formula & method & effective hole mass parallel to b [m0] & effective hole mass parallel to a [m0] & effective hole mass along the crystallographic c axis [m0] \\
\hline
mullite-type Bi$_2$Fe$_4$O$_9$ & r2SCAN+U & 2.1 & 2.8 & 4.0 \\